DFT results

Q: What does MACE-MPA-0 (machine-learned potential) give for LaAg₂Zn in No. 166?
A: The lowest optical phonon frequency at Γ (imaginary shown as negative) is 30.20 cm^-1.

Q: What does HSE06 give for VZnAl₂ in No. 119?
A: The lowest optical phonon frequency at Γ (imaginary shown as negative) is 174.0 cm^-1.

Q: What does LDA give for AgCuHgPbTe₄ in No. 82?
A: The lowest optical phonon frequency at Γ (imaginary shown as negative) is 31.27 cm^-1.

Task: estimate the MACE-MPA-0 (machine-learned potential) result for SrLi2SiTe4 in I-42m (+1.6% biaxial strain in the (001) plane).
Answer: lowest optical phonon frequency at Γ (imaginary shown as negative) 37.93 cm^-1

Task: estimate the LDA result for chalcopyrite CdSnP2 in I-42d (+4.5% shear strain between [110] and [001]).
Answer: lowest optical phonon frequency at Γ (imaginary shown as negative) 56.51 cm^-1

Q: What does PET-OMAD-S (machine-learned potential) give for K2MgHfTe4 in I-42m?
A: The lowest optical phonon frequency at Γ (imaginary shown as negative) is 54.55 cm^-1.

Q: What does PBEsol give for Cd₄Zn₃S₆Se in No. 160 (under an applied pressure of 1 GPa)?
A: The lowest optical phonon frequency at Γ (imaginary shown as negative) is 23.83 cm^-1.

Q: What does PBEsol give for Sr₂Ca₂As₂S in No. 139?
A: The lowest optical phonon frequency at Γ (imaginary shown as negative) is -31.40 cm^-1.

Q: What does PBEsol give for ordered In₀.₅Ga₀.₅Bi in No. 156?
A: The lowest optical phonon frequency at Γ (imaginary shown as negative) is 16.27 cm^-1.

Q: What does HSE06 give for ordered Hf₀.₅Zr₀.₅RuBi in No. 115?
A: The lowest optical phonon frequency at Γ (imaginary shown as negative) is 65.89 cm^-1.

Q: What does MACE-MPA-0 (machine-learned potential) give for YbNi₂Si₂ in No. 139 (-0.75% biaxial strain parallel to (100))?
A: The lowest optical phonon frequency at Γ (imaginary shown as negative) is 131.9 cm^-1.

Task: estimate the PBEsol+D3(BJ) result for CsCdP in No. 194.
Answer: lowest optical phonon frequency at Γ (imaginary shown as negative) 45.49 cm^-1

Task: estimate the PBEsol result for La₃Y₃Zn₃AlTl₂ in No. 44.
Answer: lowest optical phonon frequency at Γ (imaginary shown as negative) 32.05 cm^-1

Task: estimate the r2SCAN result for HfTaV₄ in No. 216.
Answer: lowest optical phonon frequency at Γ (imaginary shown as negative) 36.04 cm^-1

Q: What does rVV10 give for GeNb₃C₃Sn in No. 25?
A: The lowest optical phonon frequency at Γ (imaginary shown as negative) is 34.78 cm^-1.

Q: What does PET-OMat-S (machine-learned potential) give for Ti₃MnFe₂ in No. 123 (under an applied pressure of 8 GPa)?
A: The lowest optical phonon frequency at Γ (imaginary shown as negative) is 118.7 cm^-1.